BEEF-vdW gives TiHfTaSe<sub>6</sub> in P3m1 an atomic volume of 25.1 Å³ per atom.
HSE06 gives Co2Cu2Ni in P-1 (P-1 order with 50% unlike pairs) a density of states within about 0.4 eV of the Fermi energy of 0.230 states/eV per atom, a spin polarization near the Fermi level of -14.20 % and a highest spin magnetic moment among all atomic sites of 2.147 μB.